VCo (Pm-3m) was studied in AM05, where its DOS near EF (about ±0.2 eV) equals 1.208 states/eV per atom, its average band velocity magnitude at EF equals 2.493 10⁵ m/s, its spin polarization near the Fermi level equals 56.71 % and its highest spin magnetic moment among all atomic sites equals 1.194 Bohr magnetons.
tetragonal V4CuZn (No. 123) was studied in DFT (PBEsol), where its DOS near EF (about ±0.2 eV) equals 0.826 states/eV per atom.
NiIr2 (P-3m1) (on the lattice of RuIr2) was studied in DFT (r2SCAN), where its DOS near EF (about ±0.2 eV) equals 1.010 states/eV per atom, its average band velocity magnitude at EF equals 4.400 10⁵ m/s, its spin polarization near the Fermi level equals -17.28 % and its highest spin magnetic moment among all atomic sites equals 0.812 Bohr magnetons.
Within MS-PBEl, cubic ZnPtSn (No. 216) is found to have a DOS near EF (about ±0.2 eV) of 0.373 states/eV per atom and an average band velocity magnitude at EF of 11.10 10⁵ m/s.
B2 MnZn (Pm-3m) was studied in hybrid DFT (HSE06), where its DOS near EF (about ±0.2 eV) equals 0.280 states/eV per atom, its spin polarization near the Fermi level equals -26.43 % and its highest spin magnetic moment among all atomic sites equals 4.308 Bohr magnetons. When Mn0.50Zn0.50 (alloy, β1, CsCl type, Pm-3m) is measured, the ordered moment is 3.4 μB (for Mn, canted, total Mn moment, neutron diffraction).
Within mBEEF, monoclinic ordered Sn0.5Ge1.5C (No. 8) (under 8 GPa) is found to have a DOS near EF (about ±0.2 eV) of 0.254 states/eV per atom.
Within hybrid DFT (HSE06), delafossite PdCoO2 (R-3m) (+3.6% shear strain between [11-20] and [1-100]) is found to have a DOS near EF (about ±0.2 eV) of 0.078 states/eV per atom.
tetragonal Ba5In (No. 123) (-2.4% biaxial strain parallel to (100)) was studied in rev-vdW-DF2, where its DOS near EF (about ±0.2 eV) equals 1.499 states/eV per atom.
rhombohedral BaPdInGa (No. 160) was studied in DFT-LDA, where its DOS near EF (about ±0.2 eV) equals 0.740 states/eV per atom and its average band velocity magnitude at EF equals 4.154 10⁵ m/s.
trigonal Fe7Al2 (No. 164) (under 9 GPa) was studied in DFT (PBEsol), where its DOS near EF (about ±0.2 eV) equals 0.943 states/eV per atom, its spin polarization near the Fermi level equals -5.05 % and its highest spin magnetic moment among all atomic sites equals 2.215 Bohr magnetons.
Within rSCAN, tetragonal RuZn2 (No. 123) (remark: doubtful) is found to have a DOS near EF (about ±0.2 eV) of 0.548 states/eV per atom and an average band velocity magnitude at EF of 3.967 10⁵ m/s.
Within DFT (PBEsol), cubic MgYPdAg (No. 216) is found to have a DOS near EF (about ±0.2 eV) of 0.628 states/eV per atom, an average band velocity magnitude at EF of 6.062 10⁵ m/s, a modulus of rigidity (Hill average) of 20.70 GPa, a VRH-averaged elastic modulus E of 57.50 GPa, a stiffness matrix element C11 of 113.5 GPa and a stiffness matrix element C12 of 72.42 GPa.
orthorhombic Sr2AlAu (No. 38) was studied in hybrid DFT (HSE06), where its DOS near EF (about ±0.2 eV) equals 0.603 states/eV per atom and its average band velocity magnitude at EF equals 4.949 10⁵ m/s.
Within DFT (PBEsol), tetragonal Ba2CoZnN (No. 123) is found to have a DOS near EF (about ±0.2 eV) of 0.522 states/eV per atom, a modulus of rigidity (Hill average) of 30.30 GPa, a VRH-averaged elastic modulus E of 77.89 GPa, a stiffness matrix element C11 of 104.0 GPa, a stiffness matrix element C12 of 22.22 GPa and a stiffness matrix element C13 of 21.23 GPa.
Within HISS, orthorhombic RuTi3CN (No. 38) (lattice parameters set to HfTi3CN values) is found to have a DOS near EF (about ±0.2 eV) of 0.401 states/eV per atom.
cubic FePdRhGe (No. 216) was studied in DFT-LDA, where its DOS near EF (about ±0.2 eV) equals 1.101 states/eV per atom, its average band velocity magnitude at EF equals 2.392 10⁵ m/s, its spin polarization near the Fermi level equals -48.89 % and its highest spin magnetic moment among all atomic sites equals 2.938 Bohr magnetons.